DFT results

copper cobalt sulfide (CuCo2S4) (Fd-3m) was studied in PBE, where its bulk modulus equals 114 GPa.
verneite (Na2Ca3Al2F14) was studied in r²SCAN0, where its total magnetic moment per atom equals 0.00 μB/atom.
IrBi2 (P21/c) was studied in r2SCAN, where its calculated energy gap equals 0.00 eV. Measurements on it find a band gap of 0 eV (monoclinic, a metal, no gap).
BaSrP2Se6 (P2_1) was studied in r²SCAN+rVV10, where its calculated energy gap equals 2.58 eV.
Be2PN3 (Imm2) was studied in r2SCAN, where its crystallographic density Dx equals 3.25 g/cm^3, its signed distance to the hull of all other phases (positive above) equals 18 meV atom⁻¹ and its E_coh equals 5.38 eV/atom.
Cs2Au2ICl5 (Pmm2) was studied in r2SCAN, where its mean atomic volume equals 32.8 Å³ per atom.
Cd2SiS4 (P-42m) was studied in r2SCAN, where its mean atomic volume equals 24.0 Å³ per atom.
Within r²SCAN+U+rVV10, TiMoBr2Cl4 (C2/m) is found to have a crystallographic density Dx of 3.55 g/cm^3 and a signed distance to the hull of all other phases (positive above) of 7 meV atom⁻¹.